At the BEEF-vdW level, Ag3Mn3VS8 (R-3m, rhombohedral) (-0.75% biaxial strain in the (0001) plane) shows a calculated band-gap energy of 0.00 eV.

At the DFT (LDA) level, ordered Hf0.5Ti0.5PdGe2 (P4mm, tetragonal) (on the lattice of HfTiNi2Ge4) shows an electronic DOS in a window of about ±0.2 eV centered on the Fermi energy of 0.522 states/eV per atom.

According to DFT (LDA), CS14 (R-3m) has a frequency of the lowest Γ-point optical mode (negative values denote imaginary frequencies) of 46.27 1/cm.

At the DFT-HSE06 level, HfBi2Sb (Cmc21) shows a formation energy of -0.18 eV per atom.

According to DFT-PBEsol, Y3Te2Se2 (C2/m, monoclinic) has a frequency of the lowest Γ-point optical mode (negative values denote imaginary frequencies) of 64.98 1/cm.

At the HLE17 level, ordered In0.75Ga0.25Te0.5Se0.5 (R3m, rhombohedral) (+1.2% biaxial strain in the (0001) plane) shows a calculated lowest direct band-gap energy E_dir of 0.286 eV.

At the MS1 level, TiV2Ta3Ge3 (Amm2, orthorhombic) shows a magnetic moment per atom of 0.34 μB/atom.

According to DFT-r2SCAN, GaAl4As4Sb (I-4m2) has a bulk modulus B of 70 GPa.